{"compound": "Mg3PdZn2", "space_group": "Cmmm", "method": "r²SCAN", "stiffness matrix element C44 [GPa]": 67.7, "stiffness matrix element C55 [GPa]": 68.2, "stiffness matrix element C66 [GPa]": 14.4}
{"compound": "KFe3F9", "space_group": "Amm2", "method": "HSE06", "maximum absolute local magnetic moment on Fe (atomic-sphere integration) [μB]": 4.07, "maximum absolute local magnetic moment on F (atomic-sphere integration) [μB]": 0.10}